We ran r2SCAN on an O atom (bonded to 3 In and 1 Zn; 3.75 Å from the defect) at interstitial H (charge -1; as a hydroxyl; nearest metals Zn at 2.5 Å, Ga at 2.7 Å, Zn at 2.7 Å, In at 2.8 Å and Zn at 2.8 Å) in InGaZnO4 in the amorphous phase (remark: not checked against measurements; a learned potential made the glass; metals trap two of the electrons, and in HSE06 such forms are almost never as stable as charge +1; includes a lasting rearrangement of the glass; without the cell's charged background, about 0.2 eV higher per unit of positive charge; with the core hole its sign may differ) and found that its O 1s binding energy shift in the initial-state approximation, relative to the O mean in the pristine film is -0.01 eV and its O 1s binding energy shift without final-state effects, relative to the same atom in the absence of the defect is 0.12 eV.